Simulation summary

Within Meep, on r2SCAN, Tc3H (R-3c) is found to have a polarization extinction ratio (PER) of the wire grid at 248 nm of 30.2 dB and a transmission of the wire grid at 248 nm of 65 %.

Within DFT (r2SCAN), Ni5Li11Ge4O17F3 (P-1) is found to have a magnetic moment of 0.00 μB per atom.

The (22-1) surface of SOF2 (Cm) was studied in r2SCAN+rVV10 (remark: perhaps lowered by a distortion), where its surface energy σ equals 0.11 J m-2.

Nb5Sc4C4N5 (P-3m1) was studied in anisotropic Eliashberg theory in PBEsol, where its anisotropic Eliashberg Tc equals 10.7 K.